[ωB97X-D3(BJ)] RhCl₃F₃···HCl precursor complex on the gas-phase protolysis pathway to RhCl₄F₂ + HF, quartet: distance between the H and F atoms that become bonded in the reaction = 1.01 Å, Mayer bond order of the H–F bond formed in the reaction = 0.70
[ωB97X-D3(BJ)] transition state for the gas-phase protolysis reaction Rh(OH)₂F₄ + H₂O → Rh(OH)₃F₃ + HF, quartet path: incipient H–F bond distance = 0.94 Å, Mayer bond order (MBO) of the H–F bond being formed = 0.91
[ωB97X-D3(BJ)] reactant complex (RC) of WOF₄ + (CH₃)₂NNH₂ → WO(CH₃N(CH₃)NH)F₃ + HF, a gas-phase protolysis, singlet: distance between the H and F atoms that become bonded in the reaction = 2.10 Å, Mayer bond order of the H–F bond formed in the reaction = 0.00
[ωB97X-D3(BJ)] transition state for the gas-phase protolysis reaction WO(OH)₂F₂ + H₂O → WO(OH)₃F + HF, singlet path: incipient H–F bond distance = 1.14 Å, Mayer bond order (MBO) of the H–F bond being formed = 0.51
[ωB97X-D3(BJ)] gas-phase reaction RhCl₃F₃ + HCl → RhCl₄F₂ + HF: length of the newly formed H–F bond in the second product = 0.93 Å, MBO(H–F) for the new bond in the second product = 0.97
[ωB97X-D3(BJ)] transition state for the gas-phase silylation reaction ZrF₄ + SiHCl₃ → Zr(SiCl₃)F₃ + HF, singlet path, step 1 of 2: distance between the H and F atoms that become bonded in the reaction = 1.08 Å, Mayer bond order of the H–F bond formed in the reaction = 0.57
[ωB97X-D3(BJ)] MoOF₄···H₂O₂ precursor complex on the gas-phase protolysis pathway to MoO(OOH)F₃ + HF, singlet: distance between the H and F atoms that become bonded in the reaction = 1.97 Å, Mayer bond order of the H–F bond formed in the reaction = 0.03
[ωB97X-D3(BJ)] the reactant complex of the gas-phase protolysis WOF4 + H2O2 → WO(OOH)F3 + HF, singlet: distance between the H and F atoms that become bonded in the reaction = 1.97 Å, Mayer bond order of the H–F bond formed in the reaction = 0.03